DFT results

## AgCu2NbSe4 (space group P-42m), at 300 K
r²SCAN+rVV10 results
phonon frequency below which 50% of the heat is carried: 26 1/cm
phonon frequency below which 90% of the heat is carried: 57 1/cm

## Y3VO6 (space group Cmc21), at 600 K
r²SCAN+U results
phonon frequency below which 50% of the heat is carried: 59 1/cm
phonon frequency below which 90% of the heat is carried: 206 1/cm

## Ba2SnSe2S2 (space group P21/m), at 300 K
r²SCAN+rVV10 results
phonon frequency below which 50% of the heat is carried: 27 1/cm
phonon frequency below which 90% of the heat is carried: 162 1/cm

## tetragonal copper indium sulfide CuIn$_{2}$S$_{4}$ (space group I-4, #82), temperature: 300 K
r2SCAN meta-GGA results
phonon frequency below which 50% of the heat is carried: 36 1/cm
phonon frequency below which 90% of the heat is carried: 63 1/cm